Computed values

Formula  Space group  System  Theory  Remark  Result
Ta$_3$NbCo$_8$Al$_4$  Pm$\bar{3}$m, No. 221  -  MACE-MPA-0 (machine-learned potential)  -  polycrystalline transverse sound velocity 2.677 km/s; θ$_D$^el 382.5 K
CoIn$_2$  I4/mcm, No. 140  (1 0 1)-oriented surface, 6.3 Å slab  MACE-MPA-0 (machine-learned potential)  doubtful: the cells may differ in a second way, such as a distortion that only some of them made, so their differences needn't come from the stated change  surface energy γ 0.86 J/m²